{"compound": "CdGa2GeN4", "space_group": "I-4", "system": "(001) plane strained biaxially by +1.5%", "method": "DFT-PBEsol", "direction-averaged hole mass mh (harmonic mean) [m₀]": 0.287, "strain-induced change in total energy [meV per atom]": 3.602, "average in-plane stress (tensile positive) [GPa]": 3.187}
{"compound": "GaSb", "space_group": "Immm", "method": "DFT-PBEsol", "density of states within about 0.2 eV of the Fermi energy [states/eV per atom]": 0.409, "average Fermi velocity [10⁵ m/s]": 12.08}
{"compound": "SrCdF4", "space_group": "P4/mmm", "method": "WC", "frequency of the lowest Γ-point optical mode (negative values denote imaginary frequencies) [cm⁻¹]": 112.6}
{"compound": "Tl2Ga2Se3Te", "space_group": "P3m1", "method": "SevenNet-0+D3(BJ) (machine-learned potential)", "frequency of the lowest Γ-point optical mode (negative values denote imaginary frequencies) [cm⁻¹]": 11.97}